Computed values

With PBEsol, we obtain for atomic site-swapping disorder in Al2Sc intermetallic [Fd-3m] (long-range order parameter S = 0.01, with 1 fully ordered and 0 fully disordered) (remark: the lattice partly rebuilt itself on relaxing; a cell changed shape, which a film might not allow) a typical nearest-neighbour Sc–Sc separation of 3.11 angstrom, a typical separation of Sc from its nearest Al neighbour of 2.81 angstrom and a typical nearest-neighbour Al–Al separation of 2.64 angstrom.